Simulation summary

| Crystal | Case | Theory | Remark | Result |
|---|---|---|---|---|
| polar o-phase (Pca21) ZrO2 (101) film with 4 layers of metal ions and vacuum on both sides | bulk polarization along c, pristine surfaces | HSE06 on r2SCAN+rVV10 geometries | this method missed its lab check; the k-mesh can miss a band edge | ionisation energy from the bulk band edge (polarisation's positive face) 6.51 eV; ionization energy from the bulk VBM at the negative polar surface 7.56 eV |
| isolated slab with 5 metal-atom layers built from bulk P21/c HfO2 in the (-111) orientation | adsorbate density 3 H2O/44 Å² on each face | r2SCAN+rVV10 | the same calculation in HSE06 missed its lab check; sensitive to the arrangement of H; the k-mesh can miss a band edge | ionisation energy from the bulk band edge (mean of both faces) 6.08 eV |
| polar o-phase (Pca21) Hf0.5Zr0.5O2 (010) film with 2 layers of metal ions and vacuum on both sides | Ps along c, interleaved Hf and Zr atomic layers, double-sided H2O adsorption, 2 per side per 27 Å² cell | HSE06 on r2SCAN+rVV10 geometries | this method missed its lab check; sensitive to the arrangement of H; the k-mesh can miss a band edge | ionisation energy from the bulk band edge (mean of both faces) 7.79 eV |